r²SCAN+rVV10 gives a random alloy of Pt0.952Mo0.048S2 (P-3m1) an E_form of -0.44 eV/atom.
r²SCAN gives a random alloy of Sn0.062Mg0.938O (Fm-3m, No. 225) an E_form of -2.76 eV/atom.
r²SCAN+rVV10 predicts that a random alloy of CdTe0.9S0.1 (P63mc, No. 186) has an E_form of -0.53 eV/atom.
r²SCAN predicts that a random alloy of AgBi0.25In0.75Se2 (R-3m, No. 166) has an E_form of -0.44 eV/atom.
r²SCAN+rVV10 predicts that GaPdBa (P4/nmm, No. 129) has an E_form of -0.63 eV/atom.
r²SCAN+rVV10 gives Cu2U3O8(CO3)2(OH)2·4H2O (P-1, No. 2) an E_form of -1.81 eV/atom.
r²SCAN predicts that a random alloy of La0.5In1.5O3 (Ia-3, No. 206) has an E_form of -2.24 eV/atom.
r²SCAN+rVV10 gives Y5Mn2Te2 (Cmcm) an E_form of -0.73 eV/atom.
r²SCAN+rVV10 predicts that a random alloy of HfSe1.5S1.5 (P21/m) has an E_form of -1.27 eV/atom.
r²SCAN gives a random alloy of Cu2ZnSn0.375Ge0.625S4 (Pmn21, No. 31) an E_form of -0.56 eV/atom.
Measurements on SnS (Pnma) find a formation enthalpy of -100 kJ/mol (298 K). r²SCAN+rVV10 gives α-SnS (Pnma) an E_form of -0.52 eV/atom.
r²SCAN+rVV10 predicts that ZnRhSr2 (R3m, No. 160) has an E_form of -0.34 eV/atom.